First-principles data

Crystal	Space group	Theory	Result
Ca2FeRh2	No. 71	r2SCAN meta-GGA	Ca 3d PDOS at EF (states/eV/Ca atom) 0.17; Fe 3d PDOS at EF (states/eV/Fe atom) 0.45; Rh 4d PDOS at EF (states/eV/Rh atom) 0.33
AsBa2Se5	No. 8	r2SCAN+rVV10	Ba 5d PDOS at EF (states/eV/Ba atom) 0.054; As 4s PDOS at EF (states/eV/As atom) 0.11; As 4p PDOS at EF (states/eV/As atom) 0.16; Se 4p PDOS at EF (states/eV/Se atom) 0.25
ErPdSi	Pmmn	r2SCAN meta-GGA	Er 5d PDOS at EF (states/eV/Er atom) 0.34; Pd 4d PDOS at EF (states/eV/Pd atom) 0.15; Si 3p PDOS at EF (states/eV/Si atom) 0.27
La4AmN5	I4	r2SCAN meta-GGA	La 5d PDOS at EF (states/eV/La atom) 0.036; La 4f PDOS at EF (states/eV/La atom) 0.007; Am 6d PDOS at EF (states/eV/Am atom) 0.022; Am 5f PDOS at EF (states/eV/Am atom) 0.53; N 2p PDOS at EF (states/eV/N atom) 0.035
Ti2VZn	No. 123	r2SCAN meta-GGA	Ti 3d PDOS at EF (states/eV/Ti atom) 0.72; V 3d PDOS at EF (states/eV/V atom) 0.51; Zn 3d PDOS at EF (states/eV/Zn atom) 0.011
S2SnTa	No. 194	r2SCAN meta-GGA	Sn 5s PDOS at EF (states/eV/Sn atom) 0.11; Sn 5p PDOS at EF (states/eV/Sn atom) 0.26; Ta 5d PDOS at EF (states/eV/Ta atom) 0.45; S 3p PDOS at EF (states/eV/S atom) 0.072
TiNbNi	Fddd	r2SCAN meta-GGA	Ti 3d PDOS at EF (states/eV/Ti atom) 1.11; Nb 4d PDOS at EF (states/eV/Nb atom) 0.95; Ni 3d PDOS at EF (states/eV/Ni atom) 0.33
Bi3SeTe4Y8	No. 166	r2SCAN+rVV10	Y 4d PDOS at EF (states/eV/Y atom) 0.59; Bi 6s PDOS at EF (states/eV/Bi atom) 0.004; Bi 6p PDOS at EF (states/eV/Bi atom) 0.086; Te 5s PDOS at EF (states/eV/Te atom) 0.005; Te 5p PDOS at EF (states/eV/Te atom) 0.062; Se 4p PDOS at EF (states/eV/Se atom) 0.030